DFT results

DFT (r2SCAN) predicts that the recoil ejection of AlH from the surface of initially clean Al(111) with 4.8 H atoms added per nm² (kick along the outward normal to the group AlH as a whole, which has 3 Al-Al and 2 Al-H bonds to the surface and whose Al lies 1.49 Å below the highest atom, 0.83 nm² cell at 0 K) has an average Al–Al bond distance to the substrate before the kick of 2.71 angstrom, a mean length of its Al–H bonds with the surface prior to the kick of 1.70 angstrom, a d(Al-H) within the group, prior to the kick of 1.58 angstrom, a Q_Bader(group) before recoil of 1.00 e, a net Bader charge of the kicked aluminum atom prior to recoil of 1.67 e and an average QTAIM charge of the Al atoms directly bonded to it before the impulse of 0.31 e.